Calculated properties

[ωB97M-V/SMD//B3LYP-D4] aqueous cleavage of the Si-O bond of Si(OSi(OH)3)F2-OSi(OH)3 (a cluster model of SiO2) by HF, 1 M etchant, 3 more waters treated explicitly, associative channel (remark: this method missed its lab check): Gibbs free energy of the reactant complex relative to the separated reactants at 25 °C = 14.5 kJ mol⁻¹, first transition-state free energy with respect to infinitely separated reactants (silicon–fluorine bond formation and hydrogen transfer, 25 °C) = 36.1 kJ mol⁻¹, Gibbs energy change from the separated reactants to the first intermediate (adduct) at 25 °C = 9.7 kJ mol⁻¹, ΔG(separated reactants → adduct Int2) at 25 °C = 23.7 kJ mol⁻¹, ΔG‡ for Si-O bond cleavage via TS3 measured from the separated reactants at 25 °C = 28.5 kJ mol⁻¹, free energy of the product complex with respect to the isolated reactants at 25 °C = 22.5 kJ mol⁻¹
[DLPNO-CCSD(T)/CBS//B3LYP-D4 plus ωB97M-V/SMD solvation] the aqueous cleavage of the Ge-H bond of GeH(SiH3)2-H (a cluster model of SiGe) by HF, 3 further explicit waters, etchant at 1 mol/L, direct path with no adduct (remark: this method missed its lab check): Gibbs free energy of the reactant complex relative to the separated reactants at 25 °C = 32.3 kJ mol⁻¹, relative Gibbs free energy of the TS for Ge–F formation, Ge–H cleavage and 4 H transfers at 25 °C (separated reactants = 0) = 167.7 kJ mol⁻¹, free energy of the product complex with respect to the isolated reactants at 25 °C = 27.0 kJ mol⁻¹